With r2SCAN meta-GGA, we obtain for tetragonal Li5TlO4 (space group P42/nmc) a field gradient Vzz (Tl) of 29.3 ×10²¹ V/m² and a field gradient's asymmetry (Tl) of 0.63. Calculations on Cu2HfSi (space group Cmcm) with r2SCAN meta-GGA yield a resistivity times mean free path along worst axis of 23.1 ×10⁻¹⁶ Ω m². With r2SCAN+U, we obtain for triclinic BaCo(CO3)2 (space group P-1) a distance to the next valence band of its spin of 0.27 eV. Calculations on monoclinic C12H12CoN4O4 (space group C2/c) with r2SCAN+rVV10 (remark: elastically unstable) yield an elastic constant (C11) of 31.4 GPa, an elastic constant (C12) of 12.8 GPa, an elastic constant (C13) of 11.9 GPa, an elastic constant (C22) of 23.3 GPa, an elastic constant (C23) of 13.6 GPa and an elastic constant (C33) of 18.9 GPa. Calculations on monoclinic RbNbCl6 (space group C2/c) with r2SCAN+rVV10 shifted to the HSE06 gap yield a refractive index at 589 nm (perpendicular to the ab plane) of 2.14, a refractive index at 589 nm (along b) of 2.16 and a refractive index at 589 nm (along a) of 2.18. Calculations on NbW4Cr (space group P4/mmm) with r2SCAN meta-GGA yield a mean Bader basin volume (Nb) of 13.7 Å³, a mean Bader basin volume (W) of 17.0 Å³ and a mean Bader basin volume (Cr) of 11.3 Å³. With r2SCAN+rVV10, we obtain for triclinic C3H9ClN4O7 (space group P-1) a shear modulus of 8.1 GPa, a Young's modulus of 21.2 GPa, a Poisson ratio of 0.30, a density of 1.80 g/cm³, a hydrostatic bulk modulus of 17.0 GPa and a universal anisotropy index of 1.8. Calculations on Ca2AuGa5 (space group Cmcm) with r2SCAN meta-GGA yield a plasma frequency of 3.83 eV, a rms Fermi velocity of 5.89 ×10⁵ m/s, a resistivity times mean free path of 21.1 ×10⁻¹⁶ Ω m², a lowest plasma frequency of 2.90 eV, a highest plasma frequency of 4.62 eV and a resistivity times mean free path along best axis of 14.5 ×10⁻¹⁶ Ω m².